{"compound": "In2Al2N3P", "space_group": "Pm, #6", "system": "Vac_P^{0}, 32-atom host supercell", "method": "r²SCAN+SOC", "DOS near EF (about ±0.4 eV) [states/eV per atom]": 0.095}
{"compound": "Sc5HfN4", "space_group": "C2/m", "method": "SG4", "calculated VBM–CBM gap [eV]": 0.00}
{"compound": "TaRhCoZn", "space_group": "F-43m, #216", "system": "(110) slab, thickness t = 4.2 Å", "method": "optPBE-vdW", "work function [eV]": 4.73}
{"compound": "WInO4", "space_group": "Cmmm", "system": "(010) surface, 14.1 Å film", "method": "r²SCAN+rVV10", "specific surface energy [J/m2]": 1.02}